Simulation summary

When TaRhCoZn (space group F-43m) is calculated with PBEsol, the lattice constant a is 6.002 Å, the density is 12.54 g/cm³ and the mean distance to the nearest neighbour is 2.599 Å.

When Cu4Zn2SnGeSe8 (space group C2) (at 1.5 GPa) is calculated with HSE06, the shortest distance from Ge to its first shell of neighbours is 2.390 Å and the longest distance from Ge to its first shell of neighbours is 2.390 Å.